Simulation summary

Within r²SCAN, the F<sub>P</sub> defect in zinc blende indium phosphide (neutral charge state, relaxed off-site F, interstitial-vacancy-like configuration) (remark: rough, as an atom is too loosely held to be harmonic) is found to have a smallest eigenvalue of the on-site force-constant matrix of F of 0.8 eV/Å², a middle eigenvalue of the on-site force-constant matrix of F of 1.9 eV/Å² and an on-site IFC of F (stiffest axis) of 8.6 eV/Å².
Within HSE06, the F<sub>As</sub> defect in ZB gallium arsenide (net charge +2, off-centre F in the optimised geometry) is found to have a smallest eigenvalue of the on-site force-constant matrix of F of 1.9 eV/Å², a middle eigenvalue of the on-site force-constant matrix of F of 3.1 eV/Å² and an on-site IFC of F (stiffest axis) of 4.3 eV/Å².
The F<sub>i</sub> defect in boron nitride (F-43m) (q = +1) was studied in HSE06 (remark: from a small supercell, whose images affect the defect strongly), where its smallest eigenvalue of the on-site force-constant matrix of F equals 4.9 eV/Å², its middle eigenvalue of the on-site force-constant matrix of F equals 20.9 eV/Å² and its on-site IFC of F (stiffest axis) equals 84.1 eV/Å².
The F<sub>O</sub> defect in alpha-beryllium oxide (q = +1) was studied in PBEsol, where its smallest eigenvalue of the on-site force-constant matrix of F equals 7.9 eV/Å², its middle eigenvalue of the on-site force-constant matrix of F equals 8.1 eV/Å² and its on-site IFC of F (stiffest axis) equals 8.1 eV/Å².
F on O's site in ZnInGaO4 (R3m) (ordered model, (1 Ga + 3 Zn)-coordinated O site, charge +1) was studied in HSE06 (remark: its small supercell probably lowers the symmetry), where its smallest eigenvalue of the on-site force-constant matrix of F equals 3.4 eV/Å², its middle eigenvalue of the on-site force-constant matrix of F equals 6.0 eV/Å² and its on-site IFC of F (stiffest axis) equals 6.0 eV/Å².
The F<sub>i</sub> defect in zinc blende GeSi (ordered cell, defect charge -1) was studied in r²SCAN, where its smallest eigenvalue of the on-site force-constant matrix of F equals 4.0 eV/Å², its middle eigenvalue of the on-site force-constant matrix of F equals 4.0 eV/Å² and its on-site IFC of F (stiffest axis) equals 5.7 eV/Å².
The F<sub>O</sub> defect in α-gallium(III) oxide (R-3c) (q = +1) was studied in HSE06, where its smallest eigenvalue of the on-site force-constant matrix of F equals 4.7 eV/Å², its middle eigenvalue of the on-site force-constant matrix of F equals 7.2 eV/Å² and its on-site IFC of F (stiffest axis) equals 10.3 eV/Å².
Within r²SCAN, the F<sub>i</sub> defect in zinc blende indium arsenide (F-43m) (q = -1) (remark: the host's gap nearly or wholly closes in this functional) is found to have an isotropic on-site force constant of F of 3.2 eV/Å².